DFT results

reduced-density amorphous InGaZnO4 (ρ = 4.75 g cm⁻³), Zn atom (bonded to 4 O at 1.91 to 2.12 Å), pristine structure from quench run 6 by r2SCAN meta-GGA (remark: such values missed their lab check; a learned potential made the glass; the sign means little, as η is near 1) -> electric quadrupole interaction constant C_Q(⁶⁷Zn) -25.4 MHz, η (EFG) 0.96